Calculations on a Hf substitutional on vanadium in L12 VCo3 (dopant: Hf, 25%) with DFT (PBEsol) yield an electronic DOS in a window of about ±0.4 eV centered on the Fermi energy of 1.121 states/eV per atom.